Formula	Case	Method	Remark	Result
Co(CO)3(NO) adsorbate on the Co/Si-terminated CoSi(100) facet	-	rev-vdW-DF2	a pose with a barely broken bond is lower; some starts fell apart, so it may be short-lived	longest C-O bond length within the adsorbate 1.17 Å; Co-N bond length within the adsorbate 1.83 Å; N-O bond length within the adsorbate 1.35 Å
acetylacetonate species Rh(C2H4)2(acac) adsorbed on the (111) face of rhodium	acac: acetylacetonate	rev-vdW-DF2	-	longest C-O bond length within the adsorbate 1.39 Å
Ru(CH3C(O)CHC(CH2)O)(acac)(CO)2 adsorbed on Ru(0001)	acac: acetylacetonate	rev-vdW-DF2	-	longest C-O bond length within the adsorbate 1.34 Å; C-H bond length within the adsorbate 1.14 Å; longest Ru-C bond length within the adsorbate 2.06 Å
Rh(CH2CHCH)(CO)2 adsorbed on Si-terminated MnP-type RhSi(011) (axes b < a < c)	-	rev-vdW-DF2	-	longest C-O bond length within the adsorbate 1.18 Å
Co(CO)4/CoSi2(111) (Si-terminated)	-	rev-vdW-DF2	-	longest C-O bond length within the adsorbate 1.28 Å
MoCp(CO)2(NO) adsorbed on Mo(110) precovered with 11.4 H per nm²	1.75 nm² surface supercell	rev-vdW-DF2	an adsorbed state may be short-lived	longest C-O bond length within the adsorbate 1.35 Å; Mo-N bond length within the adsorbate 2.00 Å; N-O bond length within the adsorbate 1.46 Å
Sc(acac)3 adsorbed on Sc/Si-terminated ScSi(010) (axes c < a < b)	acac: acetylacetonate	rev-vdW-DF2	the program warned about an electronic state	longest C-O bond length within the adsorbate 1.41 Å
Al(C5H7O2)(CH3) adsorbed on Ni(111)	acac: acetylacetonate	rev-vdW-DF2	-	longest C-O bond length within the adsorbate 1.38 Å
TaCp(CO)2 adsorbed on N-terminated ε-TaN(10-11)	-	rev-vdW-DF2	-	longest C-O bond length within the adsorbate 1.34 Å
Ru(acac)(CO)2 adsorbed on Al-terminated RuAl(100)	acac: acetylacetonate	rev-vdW-DF2	-	longest C-O bond length within the adsorbate 1.35 Å
Ir(CH3C(O)CC(CH3)O)(C2H4)2(ads) on Ir(111)	-	rev-vdW-DF2	some starts fell apart, so it may be short-lived	longest C-O bond length within the adsorbate 1.43 Å
Ni(CO)4 surface species on NiSi(010) with Ni and Si in the outermost layer (axis lengths b < a < c)	-	rev-vdW-DF2	-	longest C-O bond length within the adsorbate 1.43 Å
Ir(acac)(CO)2 adsorbed on Si-terminated IrSi(011) (axes b < a < c)	acac: acetylacetonate	rev-vdW-DF2	-	longest C-O bond length within the adsorbate 1.34 Å; Ir-O bond length within the adsorbate 2.13 Å; longest Ir-C bond length within the adsorbate 2.01 Å